Simulation summary

According to HSE06, Ca2Co3O8 [P-1] has a high-frequency dielectric constant of 5.90, an optical index n of 2.43, an optical birefringence of 0.705, an optical reflectivity at photon energies below E$_g$ of 0.174 and an optical polarizability of 21.3 Å³ per formula unit. At the HSE06 level, Zn2MnWN4 [I-42m] shows a high-frequency dielectric constant of 6.38, an optical index n of 2.53, an optical birefringence of 0.062, an optical reflectivity at photon energies below E$_g$ of 0.187 and an optical polarizability of 15.2 Å³ per formula unit. According to r²SCAN, RbZnPO4 [P21] has a high-frequency dielectric constant of 2.53, an ionic dielectric constant of 4.71, an optical index n of 1.59, an optical birefringence of 0.019, an optical reflectivity at photon energies below E$_g$ of 0.052 and an optical polarizability of 8.63 Å³ per formula unit. According to HSE06, Ag$_2$CuF$_6$ [P2$_1$/c, #14] has a high-frequency dielectric constant of 3.55, an optical index n of 1.88, an optical birefringence of 0.242, an optical reflectivity at photon energies below E$_g$ of 0.094 and an optical polarizability of 13.4 Å³ per formula unit. At the HSE06 level, Sr4N2S [Cmcm] shows a high-frequency dielectric constant of 5.40, an optical index n of 2.32, an optical birefringence of 0.078, an optical reflectivity at photon energies below E$_g$ of 0.159 and an optical polarizability of 23.1 Å³ per formula unit. According to r²SCAN, BeZnSn2As4 [I-4] has a high-frequency dielectric constant of 12.4, an ionic dielectric constant of 2.01, an optical index n of 3.52, an optical birefringence of 0.057, an optical reflectivity at photon energies below E$_g$ of 0.311 and an optical polarizability of 35.8 Å³ per formula unit. According to HSE06, Sr4Zr3TiO12 [P-1] has a high-frequency dielectric constant of 4.25, an optical index n of 2.06, an optical birefringence of 0.014, an optical reflectivity at photon energies below E$_g$ of 0.120 and an optical polarizability of 33.3 Å³ per formula unit. According to r²SCAN, Al$_5$As$_3$Se$_3$ [Pmm2, #25] has a high-frequency dielectric constant of 6.66, an ionic dielectric constant of 2.43, an optical index n of 2.58, an optical birefringence of 0.027, an optical reflectivity at photon energies below E$_g$ of 0.195 and an optical polarizability of 41.3 Å³ per formula unit. According to HSE06, InBF$_4$ (indium(I) tetrafluoroborate) [Pmn2$_1$, #31] has a high-frequency dielectric constant of 2.29, an optical index n of 1.51, an optical birefringence of 0.008, an optical reflectivity at photon energies below E$_g$ of 0.042 and an optical polarizability of 7.30 Å³ per formula unit. According to r2SCAN and r2SCAN+rVV10, Ba$_8$Bi$_4$H$_2$O [I4/mmm, #139] (remark: has imaginary modes) has a high-frequency dielectric constant of 8.91, an optical index n of 2.98, an optical birefringence of 0.110, an optical reflectivity at photon energies below E$_g$ of 0.248, an optical polarizability of 90.3 Å³ per formula unit and a highest polar LO phonon frequency of 870 cm-1. At the HSE06 level, Sr$_3$LaP$_3$ [P2$_1$3, #198] shows a high-frequency dielectric constant of 8.37, an optical index n of 2.89, an optical birefringence of 0.000, an optical reflectivity at photon energies below E$_g$ of 0.236 and an optical polarizability of 32.8 Å³ per formula unit. At the HSE06 level, PtGeSe$_3$ [C2/m, #12] shows a high-frequency dielectric constant of 7.84, an optical index n of 2.80, an optical birefringence of 0.576, an optical reflectivity at photon energies below E$_g$ of 0.224 and an optical polarizability of 20.5 Å³ per formula unit. At the HSE06 level, ZrV$_2$O$_7$ (zirconium vanadate) [Pa$\bar{3}$, #205] shows a high-frequency dielectric constant of 3.55, an optical index n of 1.88, an optical birefringence of 0.000, an optical reflectivity at photon energies below E$_g$ of 0.094 and an optical polarizability of 19.4 Å³ per formula unit. According to HSE06, Sr$_2$CuO$_2$F [R$\bar{3}$m, #166] has a high-frequency dielectric constant of 3.10, an optical index n of 1.76, an optical birefringence of 0.118, an optical reflectivity at photon energies below E$_g$ of 0.076 and an optical polarizability of 10.8 Å³ per formula unit. According to HSE06, KMn(CO$_3$)F [P$\bar{6}$c2, #188] has a high-frequency dielectric constant of 2.40, an optical index n of 1.55, an optical birefringence of 0.116, an optical reflectivity at photon energies below E$_g$ of 0.046 and an optical polarizability of 7.28 Å³ per formula unit. According to HSE06, ZnHfO$_3$ [R$\bar{3}$c, #167] has a high-frequency dielectric constant of 4.09, an optical index n of 2.02, an optical birefringence of 0.042, an optical reflectivity at photon energies below E$_g$ of 0.114 and an optical polarizability of 7.15 Å³ per formula unit.